DFT results

| compound | space group | method | result |
|---|---|---|---|
| cesium potassium molybdenum bromide CsKMoBr6 | F-43m | DFT (r2SCAN) | mean density of states in a window of roughly ±0.2 eV centred on EF 0.653 states/eV per atom; degree of spin polarisation around EF 100 %; largest on-site spin moment 1.812 μ_B |
| Hg2Tl4SeS | P2/m | DFT (PBEsol) | Hill-averaged shear modulus GH 9.56 GPa; Hill-averaged Young's modulus 24.86 GPa; Poisson's ratio (Hill) 0.300; longitudinal wave velocity of the polycrystalline aggregate 1.860 km s⁻¹; isotropic aggregate VS 0.994 km s⁻¹; θD from elastic constants 108.2 K |